Computed values

With vdW-DF2, we obtain for ZnAgCu2 (space group #99) a density of states within about 0.2 eV of the Fermi energy of 0.309 states/eV per atom and an average Fermi velocity of 10.24 10⁵ m/s.
With HSE06 hybrid DFT, we obtain for Y5Ge (space group #12) (remark: doubtful: the average over energy may be far from the value at the Fermi level itself, and can even change the other way) a density of states within about 0.2 eV of the Fermi energy of 1.163 states/eV per atom.
With SG4, we obtain for In3Ag (space group #123) (remark: doubtful) a density of states within about 0.2 eV of the Fermi energy of 0.343 states/eV per atom.
Calculations on AuAsTe (space group #8) with HSE06+D3(BJ) yield a density of states within about 0.2 eV of the Fermi energy of 0.258 states/eV per atom.
Calculations on Zn2LaSi2 (space group P4/mmm) (on the lattice of Mg2LaSi2) with r2SCAN meta-GGA yield a density of states within about 0.2 eV of the Fermi energy of 0.285 states/eV per atom, an intraband plasma frequency ωp (isotropic average) of 4.524 eV, a ħω_p,ab of 4.690 eV, a Drude plasma energy ħω_p along the c axis of 4.173 eV, a ρ0λ averaged over transport directions of 19.40 10⁻¹⁶ Ω m² and a ρλ figure of merit for basal-plane transport of 17.97 10⁻¹⁶ Ω m².
Calculations on Ag4ZrY (space group #65) with HSE12s yield a density of states within about 0.2 eV of the Fermi energy of 0.326 states/eV per atom.
With HSE06 hybrid DFT, we obtain for SrCaMgGa (space group F-43m) a density of states within about 0.2 eV of the Fermi energy of 0.464 states/eV per atom, an average Fermi velocity of 7.103 10⁵ m/s, a Hill shear modulus of 18.88 GPa, a Young's modulus E in the Hill approximation of 46.23 GPa, a C11 of 41.36 GPa and a C12 of 21.24 GPa.
With GGA-PBEsol, we obtain for Al2AgCuCo4 (space group #65) (+1.5% biaxial strain in the (001) plane) a density of states within about 0.2 eV of the Fermi energy of 1.293 states/eV per atom, a spin polarisation near the Fermi level of -74.39 %, a highest spin magnetic moment among all atomic sites of 1.111 Bohr magnetons, a strain energy Es of 3.837 meV atom⁻¹ and an average of the two in-plane principal stresses (tension taken as positive) of 3.308 GPa.
With r2SCAN+SOC, we obtain for PbHg4Te3Se2 (space group C2/m) a density of states within about 0.2 eV of the Fermi energy of 0.354 states/eV per atom.
Calculations on Au2PtY (space group #139) with GGA-PBEsol yield a density of states within about 0.2 eV of the Fermi energy of 0.356 states/eV per atom, an average Fermi velocity of 6.040 10⁵ m/s, a Hill shear modulus of 36.71 GPa, a Young's modulus E in the Hill approximation of 101.8 GPa, a C11 of 186.9 GPa and a C12 of 134.1 GPa.
Calculations on ZnPd8 (space group #139) with HSE06 hybrid DFT yield a density of states within about 0.2 eV of the Fermi energy of 0.761 states/eV per atom.
Calculations on IrV3 (space group #225) with LAK yield a density of states within about 0.2 eV of the Fermi energy of 0.609 states/eV per atom and an average Fermi velocity of 2.613 10⁵ m/s.
With r2SCAN meta-GGA, we obtain for GaSc3N (space group #221) a density of states within about 0.2 eV of the Fermi energy of 0.441 states/eV per atom, a Hill shear modulus of 93.95 GPa, a Young's modulus E in the Hill approximation of 223.0 GPa, a C11 of 254.7 GPa, a C12 of 50.47 GPa and a C44 of 88.88 GPa.
With r2SCAN meta-GGA, we obtain for ZnPt2Sc3 (space group #123) (remark: doubtful) a density of states within about 0.2 eV of the Fermi energy of 0.473 states/eV per atom.
Calculations on B2 AlRu (-4.5% uniaxial strain along [111], other dimensions held) with HSE06 hybrid DFT yield a density of states within about 0.2 eV of the Fermi energy of 0.598 states/eV per atom, an average Fermi velocity of 6.944 10⁵ m/s, a strain energy Es of 40.04 meV atom⁻¹ and a uniaxial stress (+ tensile, − compressive) of -22.97 GPa.
Calculations on RuLaSi (space group #129) with GGA-PBEsol yield a density of states within about 0.2 eV of the Fermi energy of 0.728 states/eV per atom, a Hill shear modulus of 42.75 GPa, a Young's modulus E in the Hill approximation of 108.8 GPa, a C11 of 193.4 GPa, a C12 of 80.12 GPa and a C13 of 40.01 GPa.